Calculations on ordered Sn0.5Ge2.5C in R3m with PBEsol yield a bulk modulus B of 79 GPa.
Calculations on LiYSe2 in I41/amd (in the LiYS2 lattice) with PBEsol yield a calculated VBM–CBM gap of 1.0 eV.
With r²SCAN, we obtain for ordered ZnS0.2Se0.8 in R3m (ε_biax = -2.4% in the (11-20) plane) (remark: without LO-TO splitting) a top zone-centre optical mode of 332 cm⁻¹.
With r²SCAN, we obtain for Mg2CdZnSe2S2 in C2 a lattice parameter along the a axis of 12.80 Å, a cell length b of 5.809 Å, a cell length c of 5.805 Å, a mass per unit volume of 3.857 g/cm3, a mean NN distance of 2.429 Å and a conventional unit-cell parameter β of 116.5 degrees.
Calculations on AgBS2 in C2/c (-2% biaxial strain in the (001) plane) with ωB97X yield a calculated minimum direct band gap of 7.639 eV.
With HSE06, we obtain for Zn3GaN4 in P-43m a calculated VBM–CBM gap of 0.0 eV.
Calculations on Ba2Cd2Au4LiZn in C222 with PBEsol yield a formation enthalpy of -0.5 eV/atom.
With HSE06, we obtain for CdHOBr in P63mc (remark: without LO-TO splitting) a top zone-centre optical mode of 3782 cm⁻¹.
Calculations on MgSb2 in Pna21 with LDA yield a calculated minimum direct band gap of 1.104 eV.
Calculations on VMoO5 in P4/n with BEEF-vdW (remark: doubtful: it relaxed to a cell whose proportions differ from the given one's by over 8%) yield a net magnetic moment μ of 0.1 μB/atom.
With evGW0@r²SCAN, we obtain for K2NaH2F in Cm a calculated VBM–CBM gap of 6.5 eV.
With HSE06, we obtain for ZrAuAl in P63/mmc (+3% [11-20] uniaxial strain) a volume per atom of 19 Å³ per atom.
Calculations on Sc2YGaN4 in R3m with r²SCAN+D3(BJ) yield a static dielectric constant of 47.
With HSE06, we obtain for ordered PbSe0.5Te0.5 in P4/nmm (ε_biax = +0.8% in the (001) plane) (remark: without LO-TO splitting) a top zone-centre optical mode of 124 cm⁻¹.
With PBEsol, we obtain for Mg2ZnCd3S2Se4 in P1 a volume per atom of 25 Å³ per atom.
With PET-OMAD-S (machine-learned potential), we obtain for VTa4NbC6 in P-3m1 a Voigt–Reuss–Hill shear modulus of 161.1 GPa, a Young's modulus (Voigt–Reuss–Hill average) of 409.0 GPa, an elastic stiffness coefficient c11 of 501.0 GPa, an elastic stiffness coefficient c12 of 172.3 GPa, an elastic stiffness coefficient c13 of 216.9 GPa and an elastic stiffness coefficient c33 of 447.9 GPa.